Relaxed structures from a DFT study of the reaction O-H* + GaMe3 → O-GaMe2* + CH4 (first ligand exchange) on hydroxylated α-Al2O3(0001), with 5.1 terminal OH and 5.1 bridging OH per nm²

They can include metastable forms, forms that only their symmetry keeps from distorting, and reference structures, such as a clean host or a free molecule. Many lattices were held, and may come from another functional. Learned potentials proposed many of the starting structures, and made any amorphous part.

A slab (56 Al, 2 C, 1 Ga, 33 H and 98 O atoms), relaxed in r2SCAN+rVV10 with the first 56 atoms held:
190
Lattice="12.5758 0 0 -6.2879 10.891 0 0 0 27.5" pbc="T T F"
H 12.078 0.426 6.001
H 7.579 1.984 6.002
H 3.086 3.545 6.004
H -1.402 5.098 6.001
H 6.686 6.653 6.001
H 2.189 8.203 6
H -2.3 9.76 6
O 7.993 1.37 6.608
O 3.509 2.935 6.608
O -0.982 4.489 6.608
O 7.103 6.042 6.608
O 2.608 7.594 6.608
O -1.886 9.149 6.608
O 6.199 10.703 6.608
H 1.772 1.181 8.071
H 9.855 2.739 8.071
H 5.36 4.297 8.069
H 0.868 5.855 8.068
H -3.622 7.409 8.068
H 4.464 8.963 8.068
H -0.028 10.52 8.068
Al 7.934 1.521 8.303
Al 3.443 3.078 8.302
Al -1.048 4.634 8.303
Al 7.036 6.189 8.303
Al 2.545 7.744 8.302
Al -1.947 9.3 8.302
Al 6.138 10.856 8.303
O 1.209 1.086 8.858
O 9.294 2.642 8.858
O 4.803 4.198 8.859
O 0.311 5.755 8.858
O -4.18 7.31 8.858
O 3.904 8.866 8.857
O -0.588 10.422 8.856
O 10.981 0.625 9.012
O 3.784 1.529 9.038
O 6.489 2.181 9.012
O -0.707 3.085 9.038
O 1.997 3.737 9.012
O 7.378 4.64 9.038
O -2.493 5.293 9.012
O 2.887 6.196 9.038
O 5.591 6.848 9.012
O -1.605 7.752 9.038
O 1.1 8.405 9.012
O 6.479 9.307 9.038
O -3.392 9.96 9.012
O 1.988 10.864 9.038
Al 5.336 1.127 9.858
Al 0.844 2.683 9.858
Al 8.929 4.239 9.858
Al 4.438 5.794 9.858
Al -0.054 7.351 9.858
Al -4.545 8.906 9.858
Al 3.54 10.462 9.858
Al 2.731 0.523 10.2
Al 10.81 2.077 10.198
Al 6.326 3.63 10.207
Al 1.836 5.188 10.201
Al -2.659 6.744 10.201
Al 5.427 8.295 10.201
Al 0.935 9.86 10.2
O 4.297 0.087 11.097
O 6.742 0.549 11.121
O 9.602 0.96 11.131
O -0.187 1.639 11.093
O 2.255 2.108 11.131
O 5.11 2.518 11.143
O 7.898 3.196 11.098
O 10.341 3.669 11.124
O 0.628 4.078 11.138
O 3.407 4.745 11.105
O 5.847 5.212 11.131
O 8.712 5.634 11.146
O -1.087 6.305 11.1
O 1.352 6.771 11.127
O 4.221 7.185 11.137
O 7.004 7.854 11.103
O -3.137 8.331 11.129
O -0.276 8.742 11.138
O 2.507 9.413 11.096
O 4.946 9.877 11.117
O -4.766 10.299 11.135
Al 12.554 0.001 11.931
Al -0.911 4.673 11.947
Al 2.683 7.778 11.948
Al -1.811 9.351 11.948
Al 8.063 1.56 11.968
Al 3.584 3.12 11.97
Al 7.169 6.217 11.969
Al 0.917 2.585 12.447
Al 3.594 10.365 12.448
Al 5.4 1.048 12.462
Al 8.988 4.143 12.458
Al 4.519 5.677 12.472
Al 0.01 7.268 12.457
Al -4.475 8.807 12.453
O 8.362 0.077 13.281
O 11.22 0.477 13.252
O 1.089 0.956 13.314
O 3.847 1.634 13.295
O 6.716 2.036 13.28
O 9.196 2.501 13.267
O -0.613 3.198 13.266
O 2.225 3.6 13.298
O 7.469 4.762 13.29
O -2.256 5.165 13.309
O 0.184 5.631 13.319
O 2.973 6.3 13.267
O 5.832 6.71 13.292
O 8.275 7.184 13.343
O -1.539 7.856 13.268
O 1.34 8.273 13.284
O 3.778 8.734 13.31
O 6.561 9.398 13.259
O -3.165 9.827 13.292
O -0.724 10.301 13.293
O 4.691 4.062 13.35
Al 2.654 0.524 14.236
Al 10.74 2.065 14.161
Al 1.765 5.192 14.196
Al -2.734 6.756 14.217
Al 5.348 8.284 14.197
Al 0.851 9.876 14.21
Al 6.311 3.592 14.352
Al -0.852 4.609 14.542
Al 2.745 7.7 14.541
Al -1.765 9.275 14.531
Al 6.331 10.779 14.507
Al 8.121 1.516 14.58
Al 3.638 3.029 14.565
Al 7.252 6.125 14.572
O -0.226 8.866 15.32
O 6.988 0.406 15.403
O 9.7 1.063 15.371
O 5.14 2.628 15.434
O 7.745 3.049 15.445
O -1.963 3.522 15.395
O 0.692 4.199 15.411
O 1.59 6.628 15.38
O 4.295 7.293 15.385
O -2.897 8.205 15.423
O 5.18 9.738 15.377
O -4.705 10.412 15.382
O -0.357 1.474 15.456
O 2.443 2.004 15.463
O 3.257 4.64 15.524
O 6.089 5.117 15.453
O 8.82 5.714 15.451
O -2.114 10.88 15.532
O -1.167 6.212 15.617
O 6.88 7.737 15.552
O 2.368 9.256 15.589
Al 0.929 2.608 16.038
Al 9.05 4.041 15.988
Al 5.586 1.108 16.144
Al 4.615 5.74 16.108
Al 0.196 7.38 16.09
Al -4.355 8.866 16.106
Al 3.721 10.387 16.077
H 11.611 1.373 16.208
H 2.68 4.572 16.3
H -1.851 6.13 16.301
H 6.293 7.654 16.321
H 1.85 9.075 16.409
H -2.615 10.77 16.358
O 0.338 2.585 17.734
O 0.597 7.961 17.667
O 5.406 1.029 17.847
O 9.386 3.785 17.756
H 0.083 5.308 17.804
O 4.419 5.811 17.812
O -4.484 9.01 17.808
O 3.784 10.526 17.79
H 8.733 3.211 18.176
H 5.826 0.315 18.33
H 0.551 1.803 18.257
H 1.076 7.415 18.293
H 4.19 9.823 18.302
H 4.804 5.142 18.379
H -4.068 8.42 18.434
H -1.298 6.082 18.642
Ga -1.395 3.497 18.668
C -0.587 5.254 18.664
H 10.393 1.201 19.371
H 0.03 5.363 19.562
C 10.741 2.082 19.917
H -0.966 1.811 20.522
H 9.951 2.415 20.596
